Simulation summary

We ran HSE06 on r2SCAN geometries on an O atom (bonded to 3 In; to 4 In without the defect; 3.64 Å from the defect) at an O vacancy (charge 0; the missing O was bonded to 3 In; nearest metals In at 1.5 Å, In at 2.2 Å, In at 2.6 Å, In at 3.5 Å and Zn at 3.5 Å) in amorphous In-Ga-Zn oxide (In:Ga:Zn = 5:1:6) (remark: such values missed their lab check; a learned potential made the glass; includes a lasting rearrangement of the glass) and found that its ¹⁷O QCC (C_Q) is 5.39 MHz.

When the reaction Ta-N + H2 → Ta-H + H-N of one molecule with one Ta-N bond in amorphous-phase Ta₃N₅ (one 2.2 Å bond, chosen for its low-lying saddle point, between the attacked Ta (bonded to 6 N) and the leaving N (bonded to 4 Ta, at 96°, 98° and 160° to the bond)) is calculated with transition-state theory on r2SCAN+rVV10 (remark: not checked against measurements; a learned potential made the glass; the attacked bond doesn't fully break; no tunnelling or back reaction), the log10 of the pre-exponential factor in s⁻¹ at 25 °C, including the zero-point contribution is 13.1, the log10 of the pre-exponential factor in s⁻¹ at 400 °C, including the zero-point contribution is 12.8 and the log10 of the pre-exponential factor in s⁻¹ at 900 °C, including the zero-point contribution is 12.6.